First-principles data

gaseous Sc(tBu)Cl2, name: (tert-butyl)dichloroscandium / binary-encounter-Bethe (BEB) theory on G0W0 levels//ωB97X-D3(BJ) (remark: not checked against measurements) / total electron-impact ionization cross section at 10 eV: 0.229 Å² / total electron-impact ionization cross section at 12 eV: 0.782 Å² / total electron-impact ionization cross section at 15 eV: 3.60 Å² / total electron-impact ionization cross section at 20 eV: 8.87 Å² / total electron-impact ionization cross section at 30 eV: 16.0 Å² / total electron-impact ionization cross section at 50 eV: 21.5 Å²
gaseous Ru(allyl)I(CO)3, name: (allyl)tricarbonyliodoruthenium / binary-encounter-Bethe (BEB) theory on G0W0 levels//ωB97X-D3(BJ) (remark: not checked against measurements) / total electron-impact ionization cross section at 10 eV: 0.930 Å² / total electron-impact ionization cross section at 12 eV: 2.97 Å² / total electron-impact ionization cross section at 15 eV: 6.10 Å² / total electron-impact ionization cross section at 20 eV: 11.7 Å² / total electron-impact ionization cross section at 30 eV: 20.2 Å² / total electron-impact ionization cross section at 50 eV: 26.8 Å²
gaseous Si(NH2)2, name: diamidosilicon / binary-encounter-Bethe (BEB) theory on G0W0 levels//ωB97X-D3(BJ) (remark: not checked against measurements) / total electron-impact ionization cross section at 10 eV: 0.288 Å² / total electron-impact ionization cross section at 12 eV: 1.06 Å² / total electron-impact ionization cross section at 15 eV: 2.30 Å² / total electron-impact ionization cross section at 20 eV: 4.28 Å² / total electron-impact ionization cross section at 30 eV: 6.98 Å² / total electron-impact ionization cross section at 50 eV: 9.00 Å²
gaseous MoCl5(NiPr2), name: pentachloro(diisopropylamido)molybdenum / binary-encounter-Bethe (BEB) theory on Hartree-Fock orbitals with an ωB97M-V threshold (remark: not checked against measurements; its ionization threshold is unsure; spin-contaminated) / total electron-impact ionization cross section at 10 eV: 0.0947 Å² / total electron-impact ionization cross section at 12 eV: 0.381 Å² / total electron-impact ionization cross section at 15 eV: 3.18 Å² / total electron-impact ionization cross section at 20 eV: 11.1 Å² / total electron-impact ionization cross section at 30 eV: 22.9 Å² / total electron-impact ionization cross section at 50 eV: 33.0 Å²
gaseous Ti(NH2)4, name: tetraamidotitanium / binary-encounter-Bethe (BEB) theory on G0W0 levels//ωB97X-D3(BJ) (remark: not checked against measurements) / total electron-impact ionization cross section at 10 eV: 0.326 Å² / total electron-impact ionization cross section at 12 eV: 1.39 Å² / total electron-impact ionization cross section at 15 eV: 3.37 Å² / total electron-impact ionization cross section at 20 eV: 6.86 Å² / total electron-impact ionization cross section at 30 eV: 11.5 Å² / total electron-impact ionization cross section at 50 eV: 15.4 Å²
gaseous CoCl(CO)3, name: tricarbonylchlorocobalt / binary-encounter-Bethe (BEB) theory on G0W0 levels//ωB97X-D3(BJ) (remark: not checked against measurements; a ground state's spin is unsure) / total electron-impact ionization cross section at 10 eV: 0.108 Å² / total electron-impact ionization cross section at 12 eV: 0.755 Å² / total electron-impact ionization cross section at 15 eV: 1.89 Å² / total electron-impact ionization cross section at 20 eV: 4.18 Å² / total electron-impact ionization cross section at 30 eV: 8.74 Å² / total electron-impact ionization cross section at 50 eV: 13.3 Å²
gaseous Ga(CF3), name: (trifluoromethyl)gallium / binary-encounter-Bethe (BEB) theory on G0W0 levels//ωB97X-D3(BJ) (remark: not checked against measurements) / total electron-impact ionization cross section at 10 eV: 0.0997 Å² / total electron-impact ionization cross section at 12 eV: 0.361 Å² / total electron-impact ionization cross section at 15 eV: 0.800 Å² / total electron-impact ionization cross section at 20 eV: 2.10 Å² / total electron-impact ionization cross section at 30 eV: 4.52 Å² / total electron-impact ionization cross section at 50 eV: 7.09 Å²
gaseous Ni(CO)2(thf), name: dicarbonyl(tetrahydrofuran)nickel / binary-encounter-Bethe (BEB) theory on Hartree-Fock orbitals with an ωB97M-V threshold (remark: not checked against measurements; its ionization threshold is unsure) / total electron-impact ionization cross section at 10 eV: 0.450 Å² / total electron-impact ionization cross section at 12 eV: 0.846 Å² / total electron-impact ionization cross section at 15 eV: 1.78 Å²